Simulation summary

Cu4ZnCdGe2Te8 (space group C2) by SG4 → ΔEf -0.10 eV/atom
MgBeZnTe3 (space group P3m1), (11-20) surface, 6.4 Å film by GGA-PBEsol → ionisation energy 5.45 eV